First-principles data

With DFT-PBE, we obtain for WVN2 (space group P-3m1) an energy of formation of -0.67 eV per atom.

Calculations on CdMn3Te4 (space group P-3m1) with RPBE (remark: not the ground state) yield a density of states within about 0.2 eV of the Fermi level of 0.543 states/eV per atom, a spin polarisation near the Fermi level of 24.18 % and a largest spin moment on one atom of 4.175 μB.

With DFT-PBEsol, we obtain for In8Ga4PNSb10 (space group P3m1) a density of 5.652 g/cm³, a mean distance to the nearest neighbour of 2.616 Å, a lattice constant a of 4.385 Å, a lattice constant c of 43.40 Å, a mean distance from P to its 4 nearest neighbours of 2.574 Å and a mean distance from N to its 4 nearest neighbours of 2.404 Å.

With DFT-r2SCAN, we obtain for a (0001) surface slab of Ag (about 10 Å thick, with In for the outermost Ag) a computed band gap of 0.00 eV.

Calculations on HfPtSSe3 (space group Pm) with PBE+D3(BJ) (remark: doubtful) yield a shear modulus (Hill average) of 24.92 GPa, a Young's modulus (Hill average) of 59.90 GPa and a Poisson's ratio (Hill average) of 0.202.

With DFT-PBE, we obtain for InAgTe2(1 0 0) surface (space group P-421m) (3.7 Å film) an electron affinity of 4.47 eV.

With DFT-r2SCAN, we obtain for LaAu(0 1 0) surface (space group Cmcm) (17.0 Å film) a work function of 2.73 eV.

Calculations on Zr2Ag (space group I4/mmm) with DFT-PBE yield a density of states within about 0.2 eV of the Fermi level of 0.635 states/eV per atom and a mean Fermi velocity of 4.226 10⁵ m/s.

With DFT-PBEsol, we obtain for a carbon substitutional on nitrogen (C_{N}) (site 2 of 2) in beta-Ge3N4 (1 in 16) a lattice constant a of 8.071 Å, a lattice constant c of 3.100 Å, a mean distance from the doped site to its 3 nearest neighbours of 1.891 Å and a change in volume per atom of 1.089 %.

With DFT-r2SCAN, we obtain for a neutral O vacancy (site 1 of 2) in GeSiO4 (space group C2221) (24-atom cell) a computed widest gap near the Fermi level of 5.176 eV and a computed gap between filled and empty levels of 5.176 eV.

With DFT-PBE, we obtain for SnGeSi4(0 1 0) surface (space group Imm2) (4.0 Å film, hydrogen-capped) a distance between the film's outermost nuclei other than H of 2.112 Å and a shortest distance between two atoms other than H of 2.348 Å.

With DFT-r2SCAN, we obtain for θ-CuGa2 (space group P4/mmm) a density of states within about 0.4 eV of the Fermi level of 0.235 states/eV per atom.